DFT results

We ran rev-vdW-DF2 on NH₂(ads) on Ru(10-15) with an initial EtCp coverage of 1.8 per nm² (supercell area of 1.69 nm²) and found that its shortest N–Ru bond length between adsorbate and surface is 2.09 Å and its intra-adsorbate N–H bond length is 1.02 Å.